Simulation summary

Q: What does r²SCAN+rVV10 give for rock-salt PbPo?
A: The specific heat capacity at constant volume cV (T = 298 K) is 0.119 J g⁻¹ K⁻¹.

Task: estimate the HSE06 with spin–orbit coupling result for holes in the valence band of ordered Ba0.5Sr0.5SeO3 [R-3].
Answer: S at carrier concentration 1e+18 cm⁻³ and T = 300 K 626 μV K⁻¹, S at carrier concentration 1e+19 cm⁻³ and T = 300 K 428 μV K⁻¹, S at carrier concentration 1e+20 cm⁻³ and T = 300 K 234 μV K⁻¹ and S at carrier concentration 1e+21 cm⁻³ and T = 300 K 77 μV K⁻¹

Task: estimate the r²SCAN+rVV10 result for BaSrMnS3 [Pnma] (at T = 300 K).
Answer: ω at 50% κph accumulation (100 nm grains) 56 1/cm and ω at 90% κph accumulation (100 nm grains) 127 1/cm

Q: What does HSE06 give for C14 CrBe2?
A: The electronic contribution to the dielectric constant is 20.6, the refractive index n is 4.54, the double refraction is 0.236, the sub-gap reflectivity R is 0.408 and the clamped-ion polarisability is 5.89 Å³ per formula unit.

Task: estimate the r²SCAN+U result for BaV10O15 [Cmce].
Answer: average self-force constant of Ba 65 N/m, average self-force constant of V 292 N/m and average self-force constant of O 206 N/m

Q: What does r2SCAN give for thortveitite-type Er2Si2O7 (at T = 600 K)?
A: The frequency at which the normalised accumulated lattice thermal conductivity reaches 50% is 63 1/cm and the frequency at which the normalised accumulated lattice thermal conductivity reaches 90% is 335 1/cm.

Q: What does r2SCAN give for Sc2VO4(AsO4) [I-4m2] (at T = 300 K)?
A: The median mean free path (MFP) of heat-conducting phonons is 7.7 nm, the median heat-carrier speed is 3.0 km s⁻¹ and the median heat-carrier lifetime is 2.0 ps.

Task: estimate the HSE06 with spin–orbit coupling result for holes in HgCd2Te3 [Cmc21].
Answer: S at carrier concentration 1e+18 cm⁻³ and T = 900 K 506 μV K⁻¹, S at carrier concentration 1e+19 cm⁻³ and T = 900 K 408 μV K⁻¹, S at carrier concentration 1e+20 cm⁻³ and T = 900 K 220 μV K⁻¹ and S at carrier concentration 1e+21 cm⁻³ and T = 900 K 73 μV K⁻¹

Task: estimate the r2SCAN result for O3-type NaCrS2 (at T = 300 K).
Answer: lattice contribution to the thermal conductivity parallel to a 12 W/m·K, lattice contribution to the b-axis thermal conductivity 12 W/m·K and κ_lat (c axis) 4.0 W/m·K

Task: estimate the r2SCAN result for Ca2Ga2GeO7 [P2_1].
Answer: peak center of the strongest Raman line 585 1/cm, area percentage of the strongest Raman peak 15, Raman scattering efficiency S of the strongest mode 40 ×10⁻⁹ per cm per sr, spectrally integrated Raman efficiency (all bands) 260 ×10⁻⁹ per cm per sr and average high-frequency dielectric constant ε∞ 3.15

Task: estimate the r²SCAN+U+rVV10 result for Sr3Fe2O5Br2 [I4/mmm].
Answer: enthalpy of formation -2.46 eV/atom

Q: What does r²SCAN+U and HSE06 give for ZnCoGeO4 [P4_122]?
A: The max. thickness-shear k² is 0.0 %, the max. e31,f (clamped film) is 0.02 C/m² and the maximum energy harvesting figure of merit is 0.01 GPa.

Task: estimate the r²SCAN with spin–orbit coupling result for holes in the valence band of BaSr2(PO4)2 [R-3m].
Answer: S at carrier concentration 1e+18 cm⁻³ and T = 300 K 778 μV K⁻¹, S at carrier concentration 1e+19 cm⁻³ and T = 300 K 580 μV K⁻¹, S at carrier concentration 1e+20 cm⁻³ and T = 300 K 384 μV K⁻¹ and S at carrier concentration 1e+21 cm⁻³ and T = 300 K 199 μV K⁻¹

Task: estimate the r2SCAN result for K2SrP4O12 [I-4] (at T = 600 K).
Answer: phonon thermal conductivity 0.69 W/m·K, isotopically pure lattice thermal conductivity 0.69 W/m·K, lattice thermal conductivity including grain-boundary scattering (100 nm grains) 0.67 W/m·K, phononic thermal diffusivity 0.29 mm²/s, volumetric specific heat at constant volume 2.41 MJ/(m³ K) and heat-capacity-weighted phonon–phonon linewidth in per cent of frequency 7.4

Q: What does r2SCAN give for Zn3FeCr8S16 [R3m] (at T = 600 K)?
A: The lattice contribution to the thermal conductivity along a within one grain of size 100 nm is 4.0 W/m·K, the phonon thermal conductivity in the b direction inside one 100 nm grain is 4.0 W/m·K and the intragranular κ_lat along the c axis (grain size 100 nm) is 4.2 W/m·K.

Task: estimate the r²SCAN+rVV10 result for La3MnAlSe7 [P63] (at 300 K).
Answer: frequency at which the normalised accumulated lattice thermal conductivity reaches 50% 30 1/cm and frequency at which the normalised accumulated lattice thermal conductivity reaches 90% 80 1/cm